Task: estimate the r2SCAN shifted to the HSE06 gap result for CaB2S4 in P21/c.
Answer: long-wavelength refractive index 2.26, high-frequency relative permittivity 5.10, refractive index at 589 nm 2.33, zero-frequency electronic birefringence Δn(0) 0.067, optical birefringence at 589 nm 0.077 and Abbe number Vd 24